Computed values

rhombohedral Mg<sub>3</sub>Y<sub>2</sub>Cu [R-3m, rhombohedral], Fe at the Cu position (Fe<sub>Cu</sub>), substituted fraction x = 1/4
functional: DFT-PBEsol
DOS near E<sub>F</sub> (about ±0.4 eV): 1.041 states/eV per atom
spin polarization ratio near the Fermi energy: -11.53 %
highest spin magnetic moment among all atomic sites: 2.646 μ_B